Computed values

DFT-r2SCAN predicts that Mn3As (I4/mmm) has an electronic DOS at the Fermi energy of 0.53 per eV per atom. r2SCAN+rVV10 predicts that Ba4PdP (P2/m) has an electronic DOS at the Fermi energy of 0.45 per eV per atom. r2SCAN+rVV10 gives Pd2VTe6 (C2/m) an electronic DOS at the Fermi energy of 0.36 per eV per atom. r2SCAN+rVV10 predicts that NiBa₂ (C2/m) has an electronic DOS at the Fermi energy of 0.80 per eV per atom. DFT-r2SCAN gives Ca₂SrGe (Cmcm) an electronic DOS at the Fermi energy of 0.21 per eV per atom. DFT-r2SCAN predicts that Pd₂RhTi₃ (Pmmm) has an electronic DOS at the Fermi energy of 0.96 per eV per atom. r2SCAN+rVV10 predicts that Tl2AgU2S6 (C2/m) has an electronic DOS at the Fermi energy of 0.12 per eV per atom. DFT-r2SCAN gives AlGaSr₃ (Pmmn) an electronic DOS at the Fermi energy of 0.47 per eV per atom. r2SCAN+rVV10 predicts that Y₂P (R3̄m) has an electronic DOS at the Fermi energy of 0.55 per eV per atom. DFT-r2SCAN gives In₃Pd₄Ti₂ (C2/m) an electronic DOS at the Fermi energy of 0.63 per eV per atom. r2SCAN+rVV10 gives Ba4Te3 (R-3m) an electronic DOS at the Fermi energy of 0.26 per eV per atom. DFT-r2SCAN gives In₂CuSr₈ (C2/m) an electronic DOS at the Fermi energy of 0.57 per eV per atom. DFT-r2SCAN predicts that Co₄PrB₄ (P4₂/n) has an electronic DOS at the Fermi energy of 0.23 per eV per atom. r2SCAN+rVV10 predicts that ordered Ba₀.₅Sr₀.₅RuSi (P4mm) has an electronic DOS at the Fermi energy of 0.42 per eV per atom. DFT-r2SCAN gives RhSc₃N (Cmcm) an electronic DOS at the Fermi energy of 0.40 per eV per atom.